When ordered Ge₀.₄Si₀.₆ (space group R3̄m) is calculated with DFT (LDA), the volume per atom is 20.4 Å^3/atom. When a 2D form of titanium diselenide is calculated with DFT (LDA), the density of electronic states g(E) within roughly 0.2 eV on either side of the Fermi level is 0.303 states/eV per atom. When ordered Sn₀.₁₂₅Si₀.₃₇₅Ge₀.₅ (space group P3m1) is calculated with DFT-PBEsol, the volume per atom is 23.1 Å^3/atom. When ordered Ga₀.₇₅Al₀.₂₅N (space group P4̄3m) (under uniaxial strain of -1% in the [111] direction) is calculated with SevenNet-0+D3(BJ) (machine-learned potential), the strain energy is 1.176 meV/atom and the σ (uniaxial, tension positive) is -3.363 GPa. When GaPSe₄ (space group I4̄) is calculated with WC, the calculated band gap Eg is 1.41 eV. When Li4TiO4 (space group Cmcm) (+1% uniaxial strain along [001], other dimensions held) is calculated with PBE+U (remark: doubtful), the harmonic mean of the directional hole effective masses is 2.071 m_0. When ScTaC₂ (space group R3̄m) ((0001)-plane biaxial strain: +0.8%) is calculated with DFT-PBEsol, the density of electronic states g(E) within roughly 0.2 eV on either side of the Fermi level is 0.149 states/eV per atom, the strain energy is 2.475 meV/atom and the avg. in-plane stress (+ = tension) is 4.234 GPa. We ran DFT-PBEsol on ordered CdSn₀.₅Ge₀.₅O₃ (space group R3) and found that its elastic stiffness coefficient c33 is 198.3 GPa, its elastic stiffness coefficient c44 is 77.25 GPa and its harmonic mean of the directional hole effective masses is 1.976 m_0.